Q: What does r²SCAN+rVV10 give for the reaction F* + RuO4 → RuO4F* (bound by one of its O in the place of that F) on amorphous Si3N4 with 4.3 F and 4.3 NH per nm² (1.16 nm² cell) (remark: one patch of a glass that a learned potential made; the slab has a lower form)?
A: The Ru-F distance at the transition state (a bond that the reaction forms) is 2.09 Å, the O-Si distance at the transition state (a bond that the reaction forms) is 1.67 Å, the F-Si distance at the transition state (a bond that the reaction breaks) is 2.29 Å and the lower bound on the transition state's imaginary frequency is 60 cm-1.

Q: What does r²SCAN+rVV10 give for the etch step *RuO + *F → RuOF(g) (the Ru is an adatom, and takes F from the terrace) on Ru(0001) with a terrace F coverage of 1.0 nm⁻² (simulation cell with a 1.01 nm² cross-section parallel to the surface) (remark: the saddle may be that of another motion)?
A: The Ru-F distance at the transition state (a bond that the reaction forms) is 3.47 Å, the Ru-F distance at the transition state (a bond that the reaction breaks, shortest of 3) is 2.86 Å, the Ru-F distance at the transition state (a bond that the reaction breaks, longest of 3) is 5.18 Å and the lower bound on the transition state's imaginary frequency is 98 cm-1.